Crystal; System; Method; Remark; Result
bare amorphous InGaZnO4; "surface In atom (bonded to 3 O; 0.9 Å below the adsorbate-free surface's top heavy atom) beside reacted AlMe2Cl (split into CH3AlCl (on O) and CH3 (on O)), coverage 0.86 per nm²"; r2SCAN ΔSCF on r2SCAN+rVV10 geometries; "its lab check passed, but had no case like this; one small patch, and a learned potential made the glass; other products may be lower"; "ΔE_B(In 3d5/2) relative to the substrate line 0.57 eV; In 3d5/2 initial-state shift vs. the substrate line 0.76 eV; final-state relaxation term in BE(In 3d5/2) − BE(substrate In 3d5/2) -0.19 eV"
fluorinated (111) surface of cubic bixbyite In2O3 with 10.1 F atoms per nm²; "surface In atom (bonded to 3 O and 3 F; 1.9 Å below the surface's top heavy atom; one of 3 alike)"; PBEsol ΔSCF on r2SCAN+rVV10 geometries; "its lab check passed, but had no case like this; one of several forms of this termination"; ΔE_B(In 3d5/2) relative to the substrate line 0.71 eV